Crystal & Symmetry & Theory & Result \\
\hline
Pu$_{2}$CaRb$_{3}$S$_{6}$ & C2/m & r2SCAN+rVV10 & DOS at the Fermi level (SOC included) 0.56 per eV per atom \\
YMg2Au2 & P21/m & r2SCAN & DOS at the Fermi level (SOC included) 0.41 per eV per atom \\
Au$_{3}$La$_{2}$Sr & Cmmm & r2SCAN & DOS at the Fermi level (SOC included) 0.73 per eV per atom \\
Pt$_{3}$Ag$_{3}$Te$_{8}$ & R$\bar{3}$m & r2SCAN+rVV10 & DOS at the Fermi level (SOC included) 0.59 per eV per atom \\
GaAu$_{6}$Ge & P$\bar{1}$ & r2SCAN & DOS at the Fermi level (SOC included) 0.26 per eV per atom \\
Cr$_{2}$MnBiO$_{8}$ & Cmmm & r2SCAN+U & DOS at the Fermi level (SOC included) 0.18 per eV per atom \\
Au$_{6}$Pt$_{2}$Mn & C2/m & r2SCAN & DOS at the Fermi level (SOC included) 0.30 per eV per atom \\
IrNiCoTa & Pmmm & r2SCAN & DOS at the Fermi level (SOC included) 0.28 per eV per atom; cohesive energy E$_{c}$ including the spin-orbit interaction 6.19 eV atom⁻¹ \\
CrMn$_{3}$Te$_{8}$ & R$\bar{3}$m & r2SCAN+rVV10 & DOS at the Fermi level (SOC included) 0.33 per eV per atom \\
Zn$_{4}$PtMg & F$\bar{4}$3m & r2SCAN & DOS at the Fermi level (SOC included) 0.08 per eV per atom; cohesive energy E$_{c}$ including the spin-orbit interaction 2.49 eV atom⁻¹ \\
Pt$_{3}$LaSi & I4mm & r2SCAN & DOS at the Fermi level (SOC included) 0.59 per eV per atom; cohesive energy E$_{c}$ including the spin-orbit interaction 5.92 eV atom⁻¹ \\
La$_{6}$SiP$_{2}$Te$_{3}$ & C2/m & r2SCAN+rVV10 & DOS at the Fermi level (SOC included) 0.39 per eV per atom \\